Ta$_2$O$_5$ (amorphous), reaction Ta-O + HBr → Ta-Br + H-O of one molecule with one Ta-O bond, at one 1.81 Å bond picked as typical, with the attacked Ta bonded to 5 O, and the leaving O to 2 Ta at an angle of 141° to the bond / r²SCAN+rVV10 (remark: this method missed its lab check on reaction energies; a learned potential made the glass; other bonds change too; the search is unsure in glasses with a metal; the molecule splits at another bond first; the attacked bond doesn't fully break; the search may have missed a lower form) / Gibbs free energy of reaction at 25 °C with each gas at 1 bar 1.87 eV / Gibbs free energy of reaction at 400 °C with each gas at 1 bar 2.50 eV / Gibbs free energy of reaction at 900 °C with each gas at 1 bar 3.31 eV
non-crystalline SiBCN with 8 atom % H (represented by Si$_{28}$B$_{24}$N$_{54}$C$_8$H$_{10}$), reaction B-N + CH3OH → B-OCH3 + H-N of one molecule with one B-N bond, at one 1.47 Å bond picked for a low product, with the attacked B bonded to 3 N, and the leaving N to 3 B at angles of 96° and 118° to the bond / r²SCAN+rVV10 (remark: this method missed its lab check on reaction energies; the glass is a bond-switching model; this glass's gap and easiest reactions may be those of defects; the molecule splits at another bond first; the attacked bond doesn't fully break) / Gibbs free energy of reaction at 25 °C with each gas at 1 bar -1.91 eV / Gibbs free energy of reaction at 400 °C with each gas at 1 bar -1.16 eV / Gibbs free energy of reaction at 900 °C with each gas at 1 bar -0.20 eV